r2SCAN + spin-orbit coupling predicts that C9H20O4S2 in #2 has a r2SCAN gap with the coupling of 6.23 eV.
r2SCAN + spin-orbit coupling gives SrAlF5 in C2/c a r2SCAN gap with the coupling of 7.88 eV.
r2SCAN + spin-orbit coupling predicts that HgPbK2O4 in #10 has a r2SCAN gap with the coupling of 0.49 eV.
r2SCAN + spin-orbit coupling predicts that (H3O)2GeF6·2H2O in #14 has a r2SCAN gap with the coupling of 6.54 eV.
r2SCAN + spin-orbit coupling gives GaBa2HP4O14 in #2 a r2SCAN gap with the coupling of 6.16 eV.
r2SCAN + spin-orbit coupling predicts that Tl2AuBr5 in C2/m has a r2SCAN gap with the coupling of 0.90 eV.
r2SCAN + spin-orbit coupling predicts that CuPO3 in Pbcm has a r2SCAN gap with the coupling of 2.02 eV.
r2SCAN + spin-orbit coupling predicts that CdFr2S2 in #72 has a r2SCAN gap with the coupling of 2.45 eV.
r2SCAN + spin-orbit coupling gives LaAuO2 in P63/mmc a r2SCAN gap with the coupling of 2.60 eV.
r2SCAN + spin-orbit coupling gives antifluorite Na2Se in Fm-3m a r2SCAN gap with the coupling of 2.60 eV.
r2SCAN + spin-orbit coupling gives BiCaTlCl6 in #163 a r2SCAN gap with the coupling of 2.76 eV.
r2SCAN + spin-orbit coupling gives ordered NaCuTe0.5Se0.5 in #187 a r2SCAN gap with the coupling of 0.00 eV.